r2SCAN gives ThGe2(001) surface (Cmcm, No. 63) a surface energy of 1.00 J/m².

r2SCAN gives Hf2NbMn8Al(11-22) surface (P3m1, No. 156) a surface energy of 2.04 J/m².